Calculated properties

cubic perovskite SrNbO3 [Pm-3m], +0.8% biaxial strain in the (111) plane | DFT (LDA) | mean density of states in a window of roughly ±0.2 eV centred on E_F: 0.240 states/eV per atom
TaV2MoO6 [R3, No. 146], -0.8% (0001) biaxial strain | PBEsol+U | mean density of states in a window of roughly ±0.2 eV centred on E_F: 0.205 states/eV per atom | spin polarization around the Fermi energy: -96.01 % | highest spin moment of any atom: 1.833 μ_B
LaPtNiIn2 [P4/nmm, No. 129], using the LaPtPdIn2 cell parameters | DFT-r2SCAN (remark: doubtful) | mean density of states in a window of roughly ±0.2 eV centred on E_F: 0.677 states/eV per atom
NiAuPd3In [P-6m2, No. 187] | LAK (remark: doubtful: the average over energy may be far from the value at the Fermi level itself, and can even change the other way) | mean density of states in a window of roughly ±0.2 eV centred on E_F: 0.367 states/eV per atom
SrTaB4 [P6/mmm, No. 191] | TPSS | mean density of states in a window of roughly ±0.2 eV centred on E_F: 0.266 states/eV per atom
YbCo2Ga2 [I4/mmm], -3% biaxial strain in the (001) plane | DFT-PBEsol (remark: doubtful: the average over energy may be far from the value at the Fermi level itself, and can even change the other way) | mean density of states in a window of roughly ±0.2 eV centred on E_F: 2.114 states/eV per atom
LiAl2B6 [P6/mmm, No. 191] | SCAN | mean density of states in a window of roughly ±0.2 eV centred on E_F: 0.144 states/eV per atom
Pt8Cd [I4/mmm, No. 139] | revTPSS | mean density of states in a window of roughly ±0.2 eV centred on E_F: 1.058 states/eV per atom
α-bismuth | WC (remark: doubtful: the k-mesh, or the interpolation on it, may be too coarse) | mean density of states in a window of roughly ±0.2 eV centred on E_F: 0.119 states/eV per atom
AgIn [Pm-3m, No. 221] | TPSS | mean density of states in a window of roughly ±0.2 eV centred on E_F: 0.393 states/eV per atom | Fermi velocity averaged over the Fermi surface: 11.90 10⁵ m/s
BaAlTe2F [P4/mmm, No. 123] | DFT-HSE06 | mean density of states in a window of roughly ±0.2 eV centred on E_F: 0.148 states/eV per atom
Gd2BiO2 [I4/mmm], -2% biaxial strain in the (001) plane | DFT-HSE06 | mean density of states in a window of roughly ±0.2 eV centred on E_F: 0.101 states/eV per atom | spin polarization around the Fermi energy: -1.32 % | highest spin moment of any atom: 6.926 μ_B | strain energy E_s: 9.695 meV/atom | mean in-plane stress σ_∥ (positive = tensile): -3.854 GPa
Mo7Ru [Im-3m, No. 229], using the V7Ru cell parameters | rMS-RPBEl | mean density of states in a window of roughly ±0.2 eV centred on E_F: 0.876 states/eV per atom
Mg4Pd3Cd [R-3m, No. 166], using the Mg4Pd3Zn cell parameters | DFT-r2SCAN | mean density of states in a window of roughly ±0.2 eV centred on E_F: 0.337 states/eV per atom | G_H: 36.48 GPa | E_VRH: 98.30 GPa | single-crystal elastic constant C11: 178.9 GPa | single-crystal elastic constant C12: 81.95 GPa | single-crystal elastic constant C13: 63.30 GPa
ScTa5 [Cmmm], at 1 GPa | DFT-PBEsol | mean density of states in a window of roughly ±0.2 eV centred on E_F: 1.337 states/eV per atom | G_H: 48.49 GPa | E_VRH: 132.6 GPa | relative enthalpy ΔH vs. the Cm polymorph: -100.8 meV/atom | isotropic Poisson ratio (VRH): 0.368 | longitudinal wave velocity of the polycrystalline aggregate: 3.997 km s⁻¹
TiPt2Al [Fm-3m, No. 225] | DFT-r2SCAN | mean density of states in a window of roughly ±0.2 eV centred on E_F: 0.746 states/eV per atom | Fermi velocity averaged over the Fermi surface: 4.250 10⁵ m/s